First-principles data

ZrN [No. 225], manganese in an interstitial position; DFT-r2SCAN; Bader charge of Mn: 0.35 e; magnetic moment of Mn: 0.0 μB; relaxation volume: 16.1 Å³; shortest Mn-N distance: 1.93 Å; shortest Mn-Zr distance: 2.04 Å
AlN [P63mc], Mn on Al's site at the I2 stacking fault on (0001), charge -1; DFT-r2SCAN; Bader charge of Mn (on the site nearest the fault plane): 1.27 e; distance from Mn to its nearest atom (on the site nearest the fault plane): 2.046 Å; Bader charge of Mn (far from the fault): 1.29 e; distance from Mn to its nearest atom (far from the fault): 2.054 Å
TiSi₂ [No. 70], manganese in an interstitial position; DFT-r2SCAN; Bader charge of Mn: -1.29 e; magnetic moment of Mn: 0.0 μB; relaxation volume: 18.2 Å³; shortest Mn-Si distance: 2.08 Å; shortest Mn-Ti distance: 2.41 Å
one Mn atom on free-standing monolayer 1H-WSe2 with one Se vacancy in the upper face, where it lands from below; r2SCAN+rVV10; Bader charge of Mn: 0.70 e; Hirshfeld moment of Mn: 5.40 μB; net spin moment: 5 μB; shortest Mn-Se distance: 2.63 Å